Simulation summary

Formula; Space group; Theory; Result; observed
AgBi₂GaO₅; P-1; r²SCAN+rVV10; "crystallographic density D_x 8.46 g/cm3; formation energy ΔE_cp relative to the most competing phases 74 meV/atom; cohesive energy (E_coh) 4.16 eV/atom"; -
Mo₂Mn₄Zn₃Ga₂Al₂B₂; Cmmm; r²SCAN; "crystallographic density D_x 6.90 g/cm3; formation energy ΔE_cp relative to the most competing phases 77 meV/atom; cohesive energy (E_coh) 3.82 eV/atom; DOS at the Fermi level 0.40 per eV per atom"; -
Pd3InAs3; Pmn21; r²SCAN+rVV10; "crystallographic density D_x 8.51 g/cm3; formation energy ΔE_cp relative to the most competing phases 93 meV/atom; cohesive energy (E_coh) 3.95 eV/atom; DOS at the Fermi level 0.39 per eV per atom"; -
ThC; R-3m; r²SCAN; "crystallographic density D_x 10.63 g/cm3; formation energy ΔE_cp relative to the most competing phases 45 meV/atom; cohesive energy (E_coh) 7.15 eV/atom; DOS at the Fermi level 0.56 per eV per atom"; "ThC (Fm-3m): cohesive energy = 1435 kJ/mol (heats of formation); ThC (NaCl type, Fm-3m): density = 10.67 g/cm³ (X-ray density)"
Er₂Mn₂Fe₁₅; R-3m; r²SCAN; "crystallographic density D_x 8.12 g/cm3; formation energy ΔE_cp relative to the most competing phases 56 meV/atom; DOS at the Fermi level 0.71 per eV per atom"; -
Cs9MgAs8Cl7; P-42m; r²SCAN+rVV10; "crystallographic density D_x 3.38 g/cm3; formation energy ΔE_cp relative to the most competing phases 139 meV/atom; cohesive energy (E_coh) 3.06 eV/atom"; -
Au₅SbS₄; P2₁; r²SCAN+rVV10; "crystallographic density D_x 8.76 g/cm3; cohesive energy (E_coh) 3.47 eV/atom"; -
V₂O₅; C2/c; r²SCAN+rVV10; "crystallographic density D_x 3.29 g/cm3; formation energy ΔE_cp relative to the most competing phases 37 meV/atom; cohesive energy (E_coh) 5.91 eV/atom"; "V2O5 (Pmmn): cohesive energy = 5.68 eV per atom (atomization enthalpy at 298 K, from measured heats, thermochemical cycle); V2O5 (orthorhombic, Pmmn): density = 3.371 g/cm³ (293 K, calculated from X-ray cell)"
Mg₅Be₇As₈; Pm; r²SCAN+rVV10; "crystallographic density D_x 3.96 g/cm3; cohesive energy (E_coh) 3.50 eV/atom"; -
CuAuCrO₅; Pna2₁; r²SCAN+U; "crystallographic density D_x 5.55 g/cm3; formation energy ΔE_cp relative to the most competing phases 45 meV/atom"; -
Ti₂CrAl₅; P4/mmm; r²SCAN; "crystallographic density D_x 3.82 g/cm3; formation energy ΔE_cp relative to the most competing phases 35 meV/atom; cohesive energy (E_coh) 4.23 eV/atom; DOS at the Fermi level 0.51 per eV per atom"; -
Pb3TiO6; Cmc21; r²SCAN+rVV10; "crystallographic density D_x 8.36 g/cm3; formation energy ΔE_cp relative to the most competing phases 113 meV/atom; cohesive energy (E_coh) 4.90 eV/atom"; -